{"formula": "Ca2Ag7Zn", "sg": "P-4m2", "xc": "r2SCAN meta-GGA", "L* value": 91, "CIELAB red-green coordinate a*": 0.00, "b* value": 4, "CIELAB chroma C*": 4}
{"formula": "YNi4Cu8", "sg": "I4/mmm", "xc": "r2SCAN meta-GGA", "L* value": 81, "CIELAB red-green coordinate a*": 0.00, "b* value": 1, "CIELAB chroma C*": 1}